Task: estimate the PBEsol result for neutral Zr_i in cubic perovskite BaZrO3 (40-atom cell) (remark: doubtful: the moment doesn't fit the electron count, so bands are partly filled on this k-mesh).
Answer: net spin magnetic moment per cell 2.667 Bohr magnetons and largest local magnetic moment (spin contribution) 0.669 Bohr magnetons

Task: estimate the PBEsol result for Ge_Al (site 2 of 2) in LaAlO3 (Cmcm) (1 in 6).
Answer: net spin magnetic moment per cell 1 Bohr magnetons and largest local magnetic moment (spin contribution) 0.151 Bohr magnetons